Computed values

NaAsSe2 [R3m] by TASK → harmonic mean of the directional hole effective masses 0.702 m₀
D019 Fe3Sn [P63/mmc], -2.4% biaxial strain in the (0001) plane by PBEsol → lowest zone-centre optic mode frequency (negative when imaginary) 102.3 cm^-1
Mg2CuN2 [C2/m] by optB88-vdW → theoretical bandgap 0.29 eV
Na2TaBiO6 [R3], -1.6% biaxial strain in the (0001) plane by r²SCAN → lowest zone-centre optic mode frequency (negative when imaginary) 107.6 cm^-1, average high-frequency dielectric constant 5.008, orientationally averaged refractive index in the long-wavelength limit 2.238, refractive index difference n_e − n_o 0.054
ordered In0.5Al0.25Ga0.25S [Cm] by PET-MAD-S 1.6 (machine-learned potential) → speed of sound (shear waves, polycrystal) 2.268 km/s, Debye characteristic temperature from elastic data 259.1 K
ordered Li0.5Na0.5AgSe [P-3m1] by r²SCAN → E_form -0.69 eV per atom
S2SnSr [Cm] by PBEsol → V/N 25.6 A^3/atom
AsCuSeSn [R3m] by PBEsol → electronic density of states near the Fermi level (within about 0.2 eV) 0.112 states/eV per atom, arithmetic mean of the Voigt and Reuss shear moduli 25.03 GPa, Hill-averaged Young's modulus 66.34 GPa, elastic stiffness constant C11 102.9 GPa, elastic stiffness constant C12 49.24 GPa, elastic stiffness constant C13 37.11 GPa
K3Bi3Te2SSe3 [Cm] by r²SCAN → average high-frequency dielectric constant 8.642, orientationally averaged refractive index in the long-wavelength limit 2.940
TaZnGe2 [P4/nmm] by HSE06 → V/N 16.1 A^3/atom
RuTa2 [P4/mmm] by r²SCAN+SOC (remark: doubtful: it includes the strain energy of another functional's geometry) → E_form -0.31 eV per atom
AgF6HfK [P312] by LDA (remark: without LO-TO splitting) → top zone-centre optical mode 599 cm^-1